Computed values

Within HSE06 + spin-orbit coupling, the AlAsP (P fraction 0.1875)–gallium phosphide heterointerface grown on GaP(110) is found to have an electron barrier from the first layer into the second of 0.681 eV, a hole barrier from the first layer into the second of 0.0868 eV, a theoretical first layer's gap of 1.45 eV and a theoretical second layer's gap of 2.22 eV.

the indium arsenide–In0.3125Al0.6875As0.375Sb0.625 heterointerface grown on InP(001) was studied in HSE06 + spin-orbit coupling, where its electron barrier from the first layer into the second equals 1.16 eV, its theoretical first layer's gap equals 0.319 eV and its theoretical second layer's gap equals 1.17 eV.

Within HSE06 + spin-orbit coupling, the InGaAs (In fraction 0.375)–Al0.625Ga0.375As0.5Sb0.5 heterointerface grown on In0.125Al0.875As(001) is found to have an electron barrier from the first layer into the second of 0.692 eV, a hole barrier from the first layer into the second of -0.192 eV, a theoretical first layer's gap of 0.788 eV and a theoretical second layer's gap of 1.29 eV.

Within HSE06 + spin-orbit coupling, the InGaAs (In fraction 0.4375)–In0.5Al0.25Ga0.25P heterointerface grown on GaAs(001) is found to have an electron barrier from the first layer into the second of 0.657 eV, a hole barrier from the first layer into the second of 0.759 eV, a theoretical first layer's gap of 0.784 eV and a theoretical second layer's gap of 2.20 eV.

AgTaO3/La0.5Y0.5ScO3 on SrZr0.25Ti0.75O3(001) was studied in a dielectric-dependent hybrid + spin-orbit coupling (remark: this method failed a lab check: barrier for electrons), where its electron barrier from the first layer into the second equals 2.39 eV.

Within HSE06 + spin-orbit coupling, the GaPSb (Sb fraction 0.6875)–InAlP (In fraction 0.0625) heterointerface grown on In0.0816Ga0.9184As(110) is found to have an electron barrier from the first layer into the second of -0.121 eV, a hole barrier from the first layer into the second of 1.61 eV, a theoretical first layer's gap of 0.518 eV and a theoretical second layer's gap of 2.01 eV.

In0.375Ga0.625As0.9375Sb0.0625/Al0.4375Ga0.5625As on GaAs(001) was studied in HSE06 + spin-orbit coupling, where its electron barrier from the first layer into the second equals 0.700 eV, its hole barrier from the first layer into the second equals 0.516 eV, its theoretical first layer's gap equals 0.699 eV and its theoretical second layer's gap equals 1.92 eV.

the ZnSeTe (Te fraction 0.5)–ZnMgSe (Zn fraction 0.9375) heterointerface grown on GaAs(001) was studied in HSE06 + spin-orbit coupling, where its electron barrier from the first layer into the second equals -0.344 eV, its hole barrier from the first layer into the second equals 0.799 eV, its theoretical first layer's gap equals 1.92 eV and its theoretical second layer's gap equals 2.37 eV.

Within a dielectric-dependent hybrid + spin-orbit coupling, β-In0.25Ga1.75O3/β-Al1.25Ga0.75O3 on β-Al0.5Ga1.5O3(010) is found to have an electron barrier from the first layer into the second of 1.59 eV, a theoretical first layer's gap of 4.89 eV and a theoretical second layer's gap of 6.53 eV.

the β-(Al0.125Ga0.875)2O3–β-(Al0.75Ga0.25)2O3 heterointerface grown on β-Al0.5Ga1.5O3(010) was studied in a dielectric-dependent hybrid + spin-orbit coupling, where its electron barrier from the first layer into the second equals 1.24 eV, its theoretical first layer's gap equals 5.38 eV and its theoretical second layer's gap equals 6.78 eV.

the In0.75Al0.1875Ga0.0625As–In0.5Al0.5As0.75Sb0.25 heterointerface grown on In0.875Al0.125As(001) was studied in HSE06 + spin-orbit coupling, where its electron barrier from the first layer into the second equals 0.466 eV, its hole barrier from the first layer into the second equals -0.0933 eV, its theoretical first layer's gap equals 0.651 eV and its theoretical second layer's gap equals 1.02 eV.

Within HSE06 + spin-orbit coupling, the AlGaN (Al fraction 0.1875)–In0.1875Al0.3125Ga0.5N heterointerface grown on Al0.1875Ga0.8125N(0001) is found to have an electron barrier from the first layer into the second of -0.375 eV, a theoretical first layer's gap of 3.60 eV and a theoretical second layer's gap of 3.09 eV.

Within HSE06 + spin-orbit coupling, the AlGaAs (Al fraction 0.25)–Al0.0625Ga0.9375As0.75Sb0.25 heterointerface grown on GaAs(001) is found to have an electron barrier from the first layer into the second of -0.0977 eV, a hole barrier from the first layer into the second of -0.500 eV, a theoretical first layer's gap of 1.62 eV and a theoretical second layer's gap of 1.03 eV.

Within HSE06 + spin-orbit coupling, the germanium–SiGe (Ge fraction 0.5) heterointerface grown on Ge(110) is found to have an electron barrier from the first layer into the second of -0.137 eV, a hole barrier from the first layer into the second of 0.314 eV, a theoretical first layer's gap of 0.716 eV and a theoretical second layer's gap of 0.893 eV.

Within a dielectric-dependent hybrid + spin-orbit coupling, NaTa0.25Sb0.75O3/BiGaO3 on NdGaO3(001) (remark: this method failed a lab check: barrier for electrons) is found to have an electron barrier from the first layer into the second of 0.366 eV.

the In0.125Ga0.875As0.1875Sb0.8125–In0.5Al0.5As0.75Sb0.25 heterointerface grown on GaSb(001) was studied in HSE06 + spin-orbit coupling, where its electron barrier from the first layer into the second equals 0.0543 eV, its hole barrier from the first layer into the second equals 0.485 eV, its theoretical first layer's gap equals 0.355 eV and its theoretical second layer's gap equals 0.894 eV.

Within HSE06 + spin-orbit coupling, the InAlAs (In fraction 0.5)–InGaSb (In fraction 0.0625) heterointerface grown on In0.625Al0.375As(001) is found to have an electron barrier from the first layer into the second of 0.363 eV, a hole barrier from the first layer into the second of -1.09 eV, a theoretical first layer's gap of 1.35 eV and a theoretical second layer's gap of 0.621 eV.

the InGaAs (In fraction 0.6875)–In0.1875Al0.8125As0.625Sb0.375 heterointerface grown on InP(001) was studied in HSE06 + spin-orbit coupling, where its electron barrier from the first layer into the second equals 1.09 eV, its hole barrier from the first layer into the second equals 0.0226 eV, its theoretical first layer's gap equals 0.477 eV and its theoretical second layer's gap equals 1.59 eV.

In0.375Ga0.625As0.8125Sb0.1875/Al0.3125Ga0.6875As0.5Sb0.5 on InP(001) was studied in HSE06 + spin-orbit coupling, where its electron barrier from the first layer into the second equals 0.680 eV, its hole barrier from the first layer into the second equals -0.0338 eV, its theoretical first layer's gap equals 0.505 eV and its theoretical second layer's gap equals 1.15 eV.

Within HSE06 + spin-orbit coupling, the SiGe (Ge fraction 0.75)–silicon heterointerface grown on Si(110) is found to have an electron barrier from the first layer into the second of -0.117 eV, a hole barrier from the first layer into the second of 0.812 eV, a theoretical first layer's gap of 0.428 eV and a theoretical second layer's gap of 1.12 eV.

the In0.75Ga0.25As0.4375P0.5625–In0.375Al0.625As0.75P0.25 heterointerface grown on InP(001) was studied in HSE06 + spin-orbit coupling, where its electron barrier from the first layer into the second equals 0.650 eV, its hole barrier from the first layer into the second equals 0.102 eV, its theoretical first layer's gap equals 0.999 eV and its theoretical second layer's gap equals 1.75 eV.

the In0.25Ga0.75As0.75Sb0.25–Al0.625Ga0.375As0.375Sb0.625 heterointerface grown on InP(001) was studied in HSE06 + spin-orbit coupling, where its electron barrier from the first layer into the second equals 0.801 eV, its hole barrier from the first layer into the second equals 0.0490 eV, its theoretical first layer's gap equals 0.534 eV and its theoretical second layer's gap equals 1.38 eV.

Within HSE06 + spin-orbit coupling, the GeSn (Sn fraction 0.125)–SiGe (Ge fraction 0.84375) heterointerface grown on Si0.25Ge0.75(001) is found to have an electron barrier from the first layer into the second of 0.139 eV, a hole barrier from the first layer into the second of 0.420 eV and a theoretical second layer's gap of 0.899 eV.

the SiSn (Sn fraction 0.0625)–GeSn (Sn fraction 0.125) heterointerface grown on Si0.59Ge0.41(001) was studied in HSE06 + spin-orbit coupling, where its electron barrier from the first layer into the second equals 0.369 eV, its hole barrier from the first layer into the second equals -1.01 eV and its theoretical first layer's gap equals 0.910 eV.

Within HSE06 + spin-orbit coupling, the GaAsSb (Sb fraction 0.6875)–InAlAs (In fraction 0.25) heterointerface grown on In0.35Ga0.65As(001) is found to have an electron barrier from the first layer into the second of 0.100 eV, a hole barrier from the first layer into the second of 1.08 eV, a theoretical first layer's gap of 0.702 eV and a theoretical second layer's gap of 1.88 eV.

the SiGe (Ge fraction 0.5)–SiGe (Ge fraction 0.96875) heterointerface grown on Si0.25Ge0.75(001) was studied in HSE06 + spin-orbit coupling, where its electron barrier from the first layer into the second equals 0.297 eV, its hole barrier from the first layer into the second equals -0.386 eV, its theoretical first layer's gap equals 0.829 eV and its theoretical second layer's gap equals 0.740 eV.

Within HSE06 + spin-orbit coupling, the InGaAs (In fraction 0.3125)–In0.25Al0.75As0.125P0.875 heterointerface grown on In0.25Ga0.75As(001) is found to have an electron barrier from the first layer into the second of 0.340 eV, a hole barrier from the first layer into the second of 0.674 eV, a theoretical first layer's gap of 0.809 eV and a theoretical second layer's gap of 1.82 eV.

the InGaP (In fraction 0.5)–InAlP (In fraction 0.5) heterointerface grown on GaAs(001) was studied in HSE06 + spin-orbit coupling, where its electron barrier from the first layer into the second equals -0.0130 eV, its hole barrier from the first layer into the second equals 0.259 eV, its theoretical first layer's gap equals 1.92 eV and its theoretical second layer's gap equals 2.16 eV.

Within HSE06 + spin-orbit coupling, the InGaAs (In fraction 0.8125)–In0.25Al0.375Ga0.375As heterointerface grown on InP(001) is found to have an electron barrier from the first layer into the second of 0.568 eV, a hole barrier from the first layer into the second of 0.196 eV, a theoretical first layer's gap of 0.421 eV and a theoretical second layer's gap of 1.19 eV.

the Al0.0625Ga0.9375As0.5Sb0.5–InAlAs (In fraction 0.9375) heterointerface grown on InP(001) was studied in HSE06 + spin-orbit coupling, where its electron barrier from the first layer into the second equals -0.619 eV, its hole barrier from the first layer into the second equals 0.260 eV, its theoretical first layer's gap equals 0.824 eV and its theoretical second layer's gap equals 0.465 eV.

Within a dielectric-dependent hybrid + spin-orbit coupling, the lead metastannate–strontium stannate heterointerface grown on BaSnO3(001) (remark: this method failed a lab check: barrier for electrons) is found to have an electron barrier from the first layer into the second of -0.0582 eV.

Within HSE06 + spin-orbit coupling, the Al0.125Ga0.875As0.5625Sb0.4375–In0.4375Ga0.5625As0.75Sb0.25 heterointerface grown on InAs0.5625P0.4375(001) is found to have an electron barrier from the first layer into the second of -0.351 eV, a hole barrier from the first layer into the second of 0.0845 eV, a theoretical first layer's gap of 0.606 eV and a theoretical second layer's gap of 0.339 eV.